Ru₂AuAl₃ (Cmmm, No. 65) / r2SCAN / states at the Fermi level 0.17 per eV per atom
ErAgSi (P6̄2m, No. 189) / r2SCAN / mean Bader charge (Er) 1.59 e / mean Bader charge (Ag) -0.51 e / mean Bader charge (Si) -1.08 e
Hf₄AgAuN₂ (Amm2, No. 38) / r2SCAN / plasma frequency 3.24 eV / rms Fermi velocity 4.81 ×10⁵ m/s / resistivity times mean free path 24.0 ×10⁻¹⁶ Ω m² / lowest plasma frequency 2.51 eV / highest plasma frequency 3.83 eV / resistivity times mean free path along best axis 18.3 ×10⁻¹⁶ Ω m²
rubidium beryllium fluoroborate (R3̄c, No. 167) / r2SCAN / electron effective mass 0.56 electron masses
NbRhIrZn (I4̄m2, No. 119) / r2SCAN / formation energy -0.59 eV per atom
Hf6NiSn2 (P-62m) / r2SCAN / resistivity times mean free path along worst axis 53.4 ×10⁻¹⁶ Ω m²
La2Ni4SbAs3 (P-4m2) / r2SCAN / resistivity times mean free path along worst axis 35.0 ×10⁻¹⁶ Ω m²
Ca₃PdAg₈ (R3m, No. 160) / r2SCAN / states at the Fermi level per eV per atom of its element (Ca 3d) 0.39 / states at the Fermi level per eV per atom of its element (Pd 4d) 0.15 / states at the Fermi level per eV per atom of its element (Ag 4d) 0.054
ScFe4In (F-43m) / r2SCAN / states at the Fermi level 0.84 per eV per atom
Pd₅Bi₃ (Cmcm, No. 63) / r2SCAN / resistivity times mean free path along worst axis 19.5 ×10⁻¹⁶ Ω m²
Sc₂ZrZn₂ (Cmcm, No. 63) / r2SCAN / resistivity times mean free path along worst axis 40.8 ×10⁻¹⁶ Ω m² / spin polarisation of current 8 %
K₂Co₃O₆ (C2, No. 5) / r²SCAN+U shifted to the HSE06 gap / refractive index at long wavelengths 2.27 / electronic permittivity 5.13 / refractive index at 589 nm 2.44 / birefringence at long wavelengths 0.363 / birefringence at 589 nm 0.478 / Abbe number 7.4
CuSO4 (P-42c) / r²SCAN+U / mean Bader charge (Cu) 1.28 e / mean Bader charge (S) 4.05 e / mean Bader charge (O) -1.33 e
V₆AlAs (Pm3̄, No. 200) / r2SCAN / nearest neighbours (V–V) 2.35 Å / nearest neighbours (V–As) 2.65 Å / nearest neighbours (V–Al) 2.66 Å
LaCoSn₂ (Cmcm, No. 63) / r2SCAN / mean Bader charge (La) 1.43 e / mean Bader charge (Co) -0.53 e / mean Bader charge (Sn) -0.45 e
SnBiP2 (R-3m) / r2SCAN / nearest neighbours (Sn–P) 2.79 Å / nearest neighbours (Bi–P) 2.90 Å